Simulation summary

face-centered cubic Au(111) deposited on monoclinic BiO2(100); r²SCAN+rVV10; shortest distance across 3.02 Å; interface dipole 1.01 eV
cubic ZnSe2(100) deposited on cubic SrSe(100); r²SCAN+rVV10; work of separation 0.523 J/m²; shortest distance across 3.14 Å; interface dipole 0.423 eV
layered LiNbO2(0001) covered by hexagonal WSe2(0001); r²SCAN+rVV10 with HSE06 band edges; valence offset (film less substrate) -1.03 eV; conduction offset (film less substrate) -1.98 eV
NaCl-type TmN(100) deposited on tetragonal SnO2(100); r²SCAN+rVV10; work of separation 0.959 J/m²; shortest distance across 2.36 Å; interface dipole -2.11 eV
rhombohedral RbYS2(11-20) deposited on hexagonal CdSe(11-20); r²SCAN+rVV10; work of separation 0.630 J/m²; shortest distance across 2.54 Å; interface dipole -1.33 eV
Pnma Co2Si(001) on Pm-3m Ca3PN(100), fit 3; r²SCAN+rVV10; shortest distance across 1.68 Å; interface dipole 2.33 eV
trigonal Ta2C(10-10) deposited on orthorhombic AlGaN2(010) [wurtzite (10-10)]; r²SCAN+rVV10 (remark: this method failed a lab check: work of separation); work of separation 4.67 J/m²
Ag(111) on TaN-ended TaN(10−11) (tungsten carbide structure); r²SCAN+rVV10; work of separation 1.96 J/m²; work of adhesion (at most twice the metal's surface energy) 1.96 J/m²; contact angle 54.4 degrees; spacing 2.46 Å